Compound & Space group & Case & Functional & Result & experiment \\
\hline
BiSb3Se4Te2 & Pm & two-dimensional crystal, 1L & PET-MAD-S 1.6+D3(BJ) (machine-learned potential) & formation energy -0.18 eV/atom & - \\
SnZrTeSSe2 & - & sheet & r2SCAN & density of states within about 0.4 eV of the Fermi level 0.173 states/eV per atom & - \\
In3SSe2 & Cm & two-dimensional crystal, 1L & vdW-DF2 & calculated smallest direct gap 1.809 eV & - \\
(100)-oriented rutile O2V surface & - & 11.5 Å thick film & PBE & work function 5.82 eV & O2V (P21/c): work function = 4.81 eV \\